Computed values

r2SCAN+rVV10 run on amorphous SiO2 with a free OH density of 1.4 nm⁻², etch step (*O)3Si(OH) + HF(g) + NH3(g) → (*O)2SiF(OH) + *OH + NH3(g) (HF breaking the Si-O back bond, with NH3 as the proton's relay), at the Si that starts bonded to O at 1.62, O at 1.63, O at 1.65 and O at 1.66 Å, whose 1.66 Å bond breaks, 1.45 nm² cell (remark: one patch of a glass that a learned potential made; one site of one small amorphous model; other bonds change too; the surface is metastable, as it has a lower form) finished: vacuum-referenced energy of the slab's highest occupied state after reaction and desorption of any volatile product = -7.49 eV, bottom of the slab's unoccupied states relative to vacuum at the end of the step, with any evolved gas removed = -1.76 eV, dipole moment change Δμz per cell (z pointing out of the surface, after minus before the step, any volatile product removed) = 0.09 e Å